First-principles data

Q: What does PBEsol on HSE06 geometries give for the O self-interstitial in cubic Y2O3 (Ia-3) (charge -1, spin 1/2, about C1 symmetry, nucleus: Y with 7 O at 2.25 to 2.46 Å, 2.46 Å from the atom with the most spin) (remark: this charge is never the stable one; the isotropic part lacks core polarization)?
A: The isotropic hyperfine constant a of yttrium-89 is 1.50 MHz and the A_dip(⁸⁹Y) (A∥ = A_iso + 2A_dip) is -1.34 MHz.